- Sn2HfS6 (space group P-31m): r2SCAN+D3(BJ) ΔEf -0.95 eV per atom
- Cu5Co6Ga (space group Cmmm): MACE-MPA-0 (machine-learned potential) ΔEf 0.11 eV per atom
- CdNa2Br4 (space group Cmmm): rSCAN ΔEf -1.58 eV per atom
- MgGaAlSe3Te (space group P1): PET-MAD-S 1.6 (machine-learned potential) ΔEf -0.95 eV per atom